Computed values

Formula, Symmetry, System, Theory, Remark, Result
elementary step CHC(CH)O* + O* → CHC(C)O* + OH* on Ru(101̄5), -, -, harmonic transition-state theory on r2SCAN+rVV10//rev-vdW-DF2, the same calculation in rev-vdW-DF2 missed its lab check on barriers, "log10 k_fwd (s⁻¹ per site, unit coverages) at 200 °C -3.5; log10 k_fwd (s⁻¹ per site, unit coverages) at 300 °C -0.6; log10 k_fwd (s⁻¹ per site, unit coverages) at 400 °C 1.4; log10 of the backward rate constant in site⁻¹ s⁻¹ at 300 °C and unit coverages -0.6"
the gas-phase reaction B(SiMe3)Cl2 → BCl2 + SiMe3, -, -, a collision-limit estimate on CCSD(T)//PBE0-D3(BJ), not checked against measurements, log₁₀ of the upper-bound high-pressure-limit rate coefficient in s⁻¹ at 200 °C -22.8; log₁₀ of the upper-bound high-pressure-limit rate coefficient in s⁻¹ at 300 °C -15.6; log₁₀ of the upper-bound high-pressure-limit rate coefficient in s⁻¹ at 400 °C -10.6
Cl-covered Si(001)-2×1 with rebonded SB steps, -, "reaction GeH2(g) + Cl* → GeH2Cl* (insertion in a surface bond) at a surface Si atom that is rebonded to a step, 4.73 nm² cell", r2SCAN+rVV10, not checked against measurements, adsorption energy of the reactant before it reacts (negative values mean binding) -1.31 eV; product energy referenced to the separated reactants -2.02 eV
GeMgNi, No. 62, "r2SCAN structure, axes b < a < c", r2SCAN + Boltzmann transport with a constant mean free path, not checked against measurements, transverse orbital magnetoresistance Δρ/ρ at Bλ = 100 T nm (averaged over three axes) 1.8 %; transverse orbital magnetoresistance Δρ/ρ at Bλ = 1000 T nm (averaged over three axes) 41 %; orbital LMR at B × MFP = 100 T nm (mean of three axes) 0.97 %; orbital LMR at B × MFP = 1000 T nm (mean of three axes) 17 %
amorphous In-Ga-Zn oxide (In:Ga:Zn = 10:1:1), -, "In atom (bonded to 6 O; to 5 O without the defect; 2.68 Å from the defect) at interstitial H (charge -1; as a hydroxyl; nearest metals Zn at 2.5 Å, In at 2.6 Å, In at 2.7 Å, In at 3.4 Å and In at 3.6 Å)", HSE06 on r2SCAN geometries, "such values missed their lab check, which had only other elements; a learned potential made the glass; it may ionize in a larger cell; metals trap two of the electrons, and in HSE06 such forms are almost never as stable as charge +1; includes a lasting rearrangement of the glass", QCC C_Q for In-115 -311 MHz
"Bi-substituted 4H-SiC (P63mc, 6.25% of Si atoms replaced, dopant density 3.0×10²¹ cm⁻³)", -, "periodic array of neutral dopants, site beside 4 C (quasi-cubic), at the undoped r2SCAN lattice, site symmetry 3m, no spin-orbit coupling", HSE06 on r2SCAN geometries, "this method missed its lab check; another form is close in energy, and other methods may prefer it", "c-axis optical effective mass of the undoped host at the same electron density in the rigid-band approximation 1.37 mₑ; optical effective mass for E ⊥ c (pure host, rigid bands, equal electron count) 0.377 mₑ"
the gas-phase dissociative electron attachment e⁻ + SiMe2(OMe) → SiMe(OMe)⁻ + CH3, -, -, r2SCAN-D4//ωB97X-D3(BJ), not checked against measurements, 0 K thermochemical threshold energy 1.99 eV
BCl₂I⁺ → I⁺ + BCl₂ in the gas phase, -, -, ωB97M-V//ωB97X-D3(BJ), not checked against measurements, E_diss at 0 K 4.04 eV
"amorphous HfO₂ with 0.8 Br per nm² put in place of OH, relative to a starting surface with 6.7 OH per nm²", -, 1.20 nm² cell, r2SCAN+rVV10, one patch of a glass that a learned potential made, "avg. Bader partial charge prior to modification, surface Hf binding 1 added Br 2.74 e; mean net atomic charge (Bader) after modification, surface Hf with 1 added Br neighbors 2.69 e; mean Hf–O back-bond length before modification, for back bonds that stay intact, surface Hf bonded to 1 of the added Br 2.186 Å; mean Hf–O back-bond length after modification, intact back bonds of surface Hf bonded to 1 added Br 2.159 Å"
reaction 3 RhCp(CO)2(g) + 4 SiH4(g) → Rh3Si4(s) + 3 CpH(g) + 6 CO(g) + 13/2 H2(g), -, -, optB88-vdW//rev-vdW-DF2, "this method missed its lab check, putting depositions too far uphill", ΔE_elec of reaction -1.23 eV; ΔG at 200 °C with each gas at 1 bar -6.56 eV; ΔG at 300 °C with each gas at 1 bar -7.59 eV; ΔG at 400 °C with each gas at 1 bar -8.62 eV
elementary reaction SiH₂Cl₂* → SiHCl₂* + H* on the Si-terminated (111) surface of C54-phase TiSi₂ at a preadsorbed Cl coverage of 10.3 nm⁻², -, 1.36 nm² cell, rev-vdW-DF2, "the layer has a lower arrangement that the search missed; the surface itself rearranges; counts from the reactant's rearranged layer; the top may be too high, as its layer is in a higher form than the reactant's; may include a further rebuilding of the surface", "Si-H bond length in the transition state (breaking bond) 1.97 Å; absolute value of the transition-state imaginary frequency, frozen slab 505 1/cm; net Bader charge of the adsorbate at the transition state -0.27 e; zero-point energy correction to the forward activation energy -0.07 eV"
the reaction SiH2* → SiH* + H* on Ni/Si-terminated NiSi(010) (axes b < a < c), -, -, rev-vdW-DF2, this method missed its lab check; the saddle has no imaginary mode on a rigid slab, energy barrier for the surface reaction from the adsorbed initial state 0.15 eV
an O vacancy in amorphous Ga-Zn oxide (Ga:Zn = 2:1), -, "168-atom sample no. 8, Fermi level at the conduction band minimum, against ½O2", DD-PBE0, a learned potential made the glass; not checked against measurements, E_f at the most stable site (q = 0) 2.69 eV
low-cristobalite SiO₂(101) carrying 4.9 single silanol (≡Si–OH) sites per nm², -, "etch step (*O)2SiF2 + COF2(g) → (*O)SiF3 + *OCOF (COF2 breaking the Si-O back bond; once the site has reacted with 1 HF), 1.63 nm² cell", HSE06-D3(BJ)//r2SCAN+rVV10, not checked against measurements, "ΔE_ads prior to reaction (< 0 when bound) -0.41 eV; relative energy of the product (separated reactants = 0) -0.11 eV; ΔE_rxn (separated reactants → product, best site found) -0.45 eV"
bilayer of a-Al₂O₃ on top of a-In₃GaZn₂O₈, -, O atom (bonded to 3 Al at 1.73 to 1.89 Å; 2.9 Å from the defect's centre; 3.2 Å into the amorphous Al2O3 from the interface) at an O vacancy with added N (charge -1; 5.3 Å into the amorphous Al2O3 from the interface) in a stack, HSE06 ΔSCF, atoms' shifts narrowly missed their lab check; one small model of the interface, change in the same atom's O 1s binding energy on introducing the defect -0.46 eV
β-Si₃N₄(0001) surface with 6.0 NH₂ and 6.0 NH groups per nm², -, "Br atom (in Br3Hf; bonded to Hf; accepting an H bond from N; one of 3 alike) of the adsorbed product of the step N-H* + HfBr4 → N-HfBr3* + HBr, coverage 0.67 per nm²", r2SCAN ΔSCF on r2SCAN+rVV10 geometries, not checked against measurements; the product may have lower forms, Br 3d5/2 XPS chemical shift referenced to the Br atom bonded to Hf in the free HfBr₄ molecule -4.13 eV; initial-state term of ΔE_B(Br 3d5/2) relative to Br attached to Hf in HfBr₄ gas -3.14 eV; screening term in ΔE_B(Br 3d5/2) relative to Hf-bound Br in HfBr₄(g) -0.99 eV
bare NiAl(110), -, "N atom (bonded to 2 Ni and 3 Al of the surface) of reacted NF3 (split into N (on Al and Ni) and 3 × F (on Al)), coverage 1.08 per nm²", r2SCAN on r2SCAN+rVV10 geometries, other products may be lower, "atoms-in-molecules (AIM) charge on N in the ground state -1.94 e; Bader atomic charge q(N) in the core-hole final state, hole charge counted -1.58 e; core-hole-induced increase in the adsorbate's Bader electron count (overestimates CT) 0.64"
"H atom transfer from adsorbed NH₃ to the Al-terminated Al₃Ta(110) surface, leaving NH₂*", -, -, harmonic transition-state theory on optB88-vdW//rev-vdW-DF2, the same calculation in rev-vdW-DF2 missed its lab check on barriers, base-10 logarithm of the forward reaction rate constant in s⁻¹ at 200 °C 1.7; base-10 logarithm of the forward reaction rate constant in s⁻¹ at 300 °C 3.5; base-10 logarithm of the forward reaction rate constant in s⁻¹ at 400 °C 4.8; log₁₀ of the surface reaction probability per collision from the gas phase at 300 °C -4.5
InGaZnO₄ in the amorphous phase, -, "Ga atom (with a share of the trapped electrons; neighbours O at 1.87, 1.92 and 1.96 Å; nearest metal Zn at 2.35 Å; 2.56 Å from the defect) at interstitial H (charge -1; as a hydroxyl; nearest metals Zn at 2.3 Å, Zn at 2.5 Å, Ga at 2.6 Å, Zn at 2.6 Å and Ga at 2.7 Å)", DFT (r2SCAN), "such values missed their lab check; a learned potential made the glass; metals trap two of the electrons, and in HSE06 such forms are almost never as stable as charge +1", ⁷¹Ga quadrupole coupling constant (C_Q) -21.8 MHz; η (EFG) 0.47
the product complex of the gas-phase ligand exchange Pt(MeCp)(CH3)3 + AlI3 → Pt(MeCp)(CH3)2I + Al(CH3)I2, -, singlet, ωB97X-D3(BJ), -, "S − ΣS(free reactants) at 298 K, 1 bar -197.5 J/(mol K); sum of Hirshfeld charges on the atoms of the first reactant 0.18 e"
Rh(111) (clean surface), -, "surface Rh atom (bonded to 9 Rh, and to Cl and Ti of the adsorbate; 0.1 Å above the adsorbate-free surface's top heavy atom; one of 2 alike) beside the adsorbed product of the step TiCl4 → TiCl3* + Cl*, coverage 1.01 per nm²", PBEsol ΔSCF on r2SCAN+rVV10 geometries, "its lab check passed, but had no case like this; the product may have lower forms", binding energy E_b of the rhodium 3d5/2 level with respect to the Fermi energy after calibration to one experimental line 306.98 eV; Rh 3d5/2 relative binding energy (substrate line set to zero) -0.24 eV
aqueous reaction H2SO4 + Al(OH)2(NHAl(OH)2(H2O))(H2O) → S(O)2(OH)(OAl(OH)2(H2O)) + Al(OH)2(NH2)(H2O), -, "undissociated molecules at 1 mol/L in pure water, no explicit solvent", LC-ωPBE-D3(BJ)/SMD//B3LYP-D4, checked against only a few measurements, ΔG of reaction (25 °C) -89.8 kJ/mol
isolated Be⁰–Kr⁰ atom pair, -, "lowest electronic state found, classical scattering by the repulsive part of the potential, Be striking Kr at rest, by laboratory energy", scalar-relativistic r2SCAN, not checked against measurements, nuclear stopping cross-section S_n(E) at E = 111 eV 46.0 eV Å²; nuclear stopping cross-section S_n(E) at E = 332 eV 68.3 eV Å²; nuclear stopping cross-section S_n(E) at E = 1108 eV 95.9 eV Å²; nuclear stopping cross-section S_n(E) at E = 3323 eV 109 eV Å²
gaseous CClI2⁻, -, "singlet, anion of: chlorodiiodomethyl radical", ωB97X-D3(BJ), -, carbon–chlorine distance 1.830 Å; distance from central C to ligand I 2.232 Å; Cl–C–I angle 104 deg; I–C–I angle 103 deg
the aqueous equilibrium [In(H2O)6]³⁺ + C3H4N2 ⇌ [In(C3H4N2)(H2O)5]³⁺ + H2O, -, "ligand, in any protonation state: pyrazole", LC-ωPBE-D3(BJ)/SMD//B3LYP-D4 with no outer waters, the same calculation in ωB97M-V/SMD missed its lab check; the method's mean absolute error on like measurements is 8.8 log units; a structure keeps a stray imaginary mode, log stability constant (log₁₀ K) at 25 °C 4.1
removal of OH from gaseous Cu(OH)₂ to leave Cu(OH), -, -, CCSD(T)//ωB97X-D3(BJ), not checked against measurements, D_0 2.93 eV
amorphous In-Ga-Zn-O (In:Ga:Zn = 4:1:1), -, "O atom (bonded to 2 In, 1 Ga and 1 Zn; 2.98 Å from the defect) at interstitial H (charge -1; as H on metal; nearest metals Zn at 1.6 Å, In at 1.8 Å, In at 3.0 Å, Ga at 3.2 Å and In at 3.2 Å)", DFT (r2SCAN), such values missed their lab check; a learned potential made the glass; usually not the lowest form at this charge, ¹⁷O quadrupole coupling constant (C_Q) -2.18 MHz; η (EFG) 0.18
4H-CSi, -, "(P_Si–Hᵢ) defect complex, 4H polytype, charge +1, spin 1/2, on the hexagonal site of Si, about C3v symmetry, nucleus: C with 1 P at 1.77 Å and 3 Si at 1.92 to 1.93 Å, 1.77 Å from the atom with the most spin, mean of 3 alike", r2SCAN on HSE06 geometries, this charge is never the stable one, Voronoi spin population of the atom 0.043 electrons
regular As-As bond near the Al₂O₃/As-terminated In₀.₅Ga₀.₅As(001) interface, -, "1.2 Å into the In0.5Ga0.5As from interface 2, the lower As-terminated (001) face of In0.5Ga0.5As against Al2O3, at a site bonded to 1 Al + 1 As + 1 Ga + 1 In", hybrid DFT (HSE06), one site in one model; one charge is only metastable; a lower state of another sort isn't counted; includes a wider rearrangement of the stack; this method missed its lab check; includes rebonding, "vertical transition level relative to the valence band maximum of In₀.₅Ga₀.₅As, q = +1 → 0 0.45 eV; reorganisation energy released in charge state 0 after vertical charge transition from +1 0.67 eV; configuration-coordinate difference ΔQ between the +1 and 0 charge states 19.4 amu^½ Å"
substitutional defect Zn_Sn in an unsupported SnO sheet one monolayer thick, -, -, rev-vdW-DF2, "a lower bound, as the guest's own compounds aren't counted; not checked against measurements", "formation energy of the neutral defect (Sn-rich, Zn from hcp Zn) 0.42 eV; formation energy of the neutral defect (O-rich, Zn from hcp Zn) -2.20 eV"
AlN, -, "point defect Au_Al, charge -2, no free-carrier scattering, 1e20 defects/cm³, averaged over directions", PBEsol (partly with r2SCAN force constants) + T-matrix and Boltzmann transport, "the same calculation in r2SCAN missed its lab check on dopants that give free carriers; the defect's scattering is probably a little low; may not be converged in the phonon mesh; from a small supercell, whose images affect the defect strongly; rough, as an atom is too loosely held to be harmonic", "κ_L (300 K, defect IFC perturbation only) 133 W/mK"
AsGa, No. 216, "primary As recoil, bonded to 4 Ga, 144-atom cell at 0 K, kicked along [0.75 0.4 1], 54° from pointing at a bonded neighbour, on a line that passes 1.3 Å from the As atom 3.8 Å ahead, one trajectory after a recoil of 14.3 eV", r2SCAN molecular dynamics, -, distance between the recoiling atom and its original site 6.74 fs into the recoil 0.41 Å; distance between the recoiling atom and its original site 8.64 fs into the recoil 0.52 Å; distance between the recoiling atom and its original site 12.54 fs into the recoil 0.74 Å; distance between the recoiling atom and its original site 18.65 fs into the recoil 1.07 Å; distance between the recoiling atom and its original site 27.3 fs into the recoil 1.52 Å; distance between the recoiling atom and its original site 41.61 fs into the recoil 2.17 Å